Al4PSbAs2 (space group I-4), +2.4% biaxial strain in the (001) plane by PBE0 → calculated band gap 2.23 eV
trigonal PbGeC2 (space group P3m1), on the lattice of PbSiC2 by DFT (PBEsol) → bulk modulus 174 GPa
orthorhombic ordered PbTi0.5Hf0.5O3 (space group Amm2) by DFT (PBEsol) (remark: doubtful) → electron effective mass 1.00 electron masses
alpha-cristobalite silica, +1.2% uniaxial strain along [100] by DFT (PBE) → calculated band gap 6.03 eV; vs measured: unstrained SiO2 (amorphous): band gap = 8.9 eV (approximate)